crystal	space group	case	functional	calculated band gap E_g [eV]
Au4 Ni1 Y5 (101) surface	P4/mmm	film thickness 13.8 Å	r2SCAN	0.00
Ba1 Ca1 Zn1 (110) surface	I4mm	film thickness 13.6 Å	vdW-DF3-opt2	0.00
Be1 Na1 P1 (11-20) surface	P63/mmc	film thickness 5.5 Å	r2SCAN	1.76
ordered Sn0.25Si0.75	Imm2	-	HSE06	0.69